With DFT-r2SCAN, we obtain for YbPt$_{3}$Ga$_{2}$ [P6/mmm] an EFG tensor eigenvalue V$_{zz}$ for Ga of -7.80 ×10²¹ V/m², an EFG asymmetry (Ga) of 0.00, a magnitude of C$_{Q}$(Ga) of 32.3 MHz and a highest Ga NQR frequency of 16.1 MHz. Calculations on RbTl$_{2}$TcBr$_{8}$ [P2/m] with r2SCAN+rVV10 yield an EFG tensor eigenvalue V$_{zz}$ for Rb of 2.42 ×10²¹ V/m², an EFG asymmetry (Rb) of 0.03, a magnitude of C$_{Q}$(Rb) of 7.80 MHz, a highest Rb NQR frequency of 3.90 MHz, an EFG tensor eigenvalue V$_{zz}$ for Tl of -9.87 ×10²¹ V/m² and an EFG asymmetry (Tl) of 0.17. With DFT-r2SCAN, we obtain for YIrAl$_{4}$ [Cmcm] an EFG tensor eigenvalue V$_{zz}$ for Y of 6.37 ×10²¹ V/m² and an EFG asymmetry (Y) of 0.19. With DFT-r2SCAN, we obtain for YNiRhGa$_{2}$ [P4/nmm] an EFG tensor eigenvalue V$_{zz}$ for Y of -1.09 ×10²¹ V/m², an EFG asymmetry (Y) of 0.00, an EFG tensor eigenvalue V$_{zz}$ for Rh of 8.69 ×10²¹ V/m² and an EFG asymmetry (Rh) of 0.00. Calculations on tantalum oxide trifluoride [P4$_{2}$/mnm] with r2SCAN+rVV10 yield an EFG tensor eigenvalue V$_{zz}$ for Ta of -45.6 ×10²¹ V/m², an EFG asymmetry (Ta) of 0.08, a magnitude of C$_{Q}$(Ta) of 3493 MHz, a highest Ta NQR frequency of 748 MHz, an EFG tensor eigenvalue V$_{zz}$ for O of 1.61 ×10²¹ V/m² and an EFG asymmetry (O) of 0.34. Calculations on Sc$_{4}$Ir$_{2}$PtZn [R$\bar{3}$m] with DFT-r2SCAN yield an EFG tensor eigenvalue V$_{zz}$ for Zn of -0.15 ×10²¹ V/m², an EFG asymmetry (Zn) of 0.00, a magnitude of C$_{Q}$(Zn) of 0.451 MHz and a highest Zn NQR frequency of 0.135 MHz. With r2SCAN+rVV10, we obtain for In(NO$_{3}$)$_{3}$·5H$_{2}$O [C2/c] an EFG tensor eigenvalue V$_{zz}$ for In of 3.76 ×10²¹ V/m², an EFG asymmetry (In) of 0.91, a magnitude of C$_{Q}$(In) of 70.1 MHz and a highest In NQR frequency of 10.9 MHz. Calculations on BaNi$_{2}$Bi$_{2}$ [I4/mmm] with DFT-r2SCAN yield an EFG tensor eigenvalue V$_{zz}$ for Ba of -3.31 ×10²¹ V/m², an EFG asymmetry (Ba) of 0.00, a magnitude of C$_{Q}$(Ba) of 18.9 MHz, a highest Ba NQR frequency of 9.44 MHz, an EFG tensor eigenvalue V$_{zz}$ for Bi of 42.0 ×10²¹ V/m² and an EFG asymmetry (Bi) of 0.00. With DFT-r2SCAN, we obtain for VFeAlC [P$\bar{3}$m1] an EFG tensor eigenvalue V$_{zz}$ for Al of -2.89 ×10²¹ V/m², an EFG asymmetry (Al) of 0.00, a magnitude of C$_{Q}$(Al) of 10.2 MHz and a highest Al NQR frequency of 3.07 MHz. Calculations on Cs$_{2}$MgZnCl$_{6}$ [R$\bar{3}$m] with r2SCAN+rVV10 yield an EFG tensor eigenvalue V$_{zz}$ for Zn of -0.028 ×10²¹ V/m², an EFG asymmetry (Zn) of 0.00, a magnitude of C$_{Q}$(Zn) of 0.084 MHz and a highest Zn NQR frequency of 0.025 MHz. With DFT-r2SCAN, we obtain for LiNiNpS$_{3}$ [P2$_{1}$/m] an EFG tensor eigenvalue V$_{zz}$ for Li of 0.10 ×10²¹ V/m², an EFG asymmetry (Li) of 0.28, a magnitude of C$_{Q}$(Li) of 0.093 MHz, a highest Li NQR frequency of 0.047 MHz, an EFG tensor eigenvalue V$_{zz}$ for Ni of 3.68 ×10²¹ V/m² and an EFG asymmetry (Ni) of 0.84. Calculations on Sc$_{5}$O$_{5}$N [C2/m] with DFT-r2SCAN yield an EFG tensor eigenvalue V$_{zz}$ for N of 0.42 ×10²¹ V/m², an EFG asymmetry (N) of 0.85, a magnitude of C$_{Q}$(N) of 0.209 MHz and a highest N NQR frequency of 0.201 MHz.